Crystal, Space group, Case, Theory, Result
CrP3O9, "P-6c2, no. 188", -, r2SCAN+U, calculated direct band gap 3.93 eV
KAlSi3O8, "P-1, no. 2", (-1 1 1) slab, r2SCAN meta-GGA, surface energy 1.07 J/m²